{"formula": "m-ZrO2", "case": "fluorine–fluorine defect pair (F_O–F_O), charge +1, spin 1/2, on the O site with 3 Zr at a mean 2.09 Å and the O site with 3 Zr at a mean 2.09 Å, about C1 symmetry, nucleus: Zr with 5 O at 2.11 to 2.20 Å and 2 F at 2.21 Å, with the most spin", "xc": "PBEsol on HSE06 geometries", "remark": "hardly checked against measurements for such a metal; the orbital term is left out, and may be large; the isotropic part lacks core polarization", "b(⁹¹Zr) (axial hf coupling, A∥ = a + 2b) [MHz]": -11.1}
{"formula": "HfZrO4", "sg": "Pc", "case": "nitrogen–magnesium defect pair (N_O–Mg_Hf), polar orthorhombic phase, Hf and Zr in alternate (001) planes, charge +2, spin 1/2, on the O site with 2 Hf and 1 Zr at a mean 2.11 Å, about C1 symmetry, nucleus: Zr with 7 O at 2.09 to 2.29 Å, 3.02 Å from the atom with the most spin", "xc": "DD-PBE0 on HSE06 geometries", "remark": "the isotropic part lacks core polarization", "b(⁹¹Zr) (axial hf coupling, A∥ = a + 2b) [MHz]": -3.40}
{"formula": "zircon (ZrSiO4)", "case": "hydrogen–vacancy defect pair (H_i–Va_O), charge -2, spin 1/2, about C1 symmetry, nucleus: Zr with 1 H at 1.87 Å and 6 O at 2.23 to 2.66 Å, with the most spin", "xc": "DD-PBE0 on HSE06 geometries", "remark": "hardly checked against measurements for such a metal; the orbital term is left out, and may be large; the isotropic part lacks core polarization", "b(⁹¹Zr) (axial hf coupling, A∥ = a + 2b) [MHz]": 12.7}